Within r²SCAN+rVV10, the reaction N-H* + SiH4 → N-SiH3* + H2 on amorphous Si3N4 with 4.3 NH2 and 4.3 NH per nm² (1.16 nm² cell) (remark: its edge-sharing tetrahedra may be unusually reactive; one patch of a glass that a learned potential made; the slab has a lower form) is found to have a Si–N bond length of the newly formed bond in the product of 1.72 angstrom and a H–N bond length of the newly formed bond in the product of 1.01 angstrom.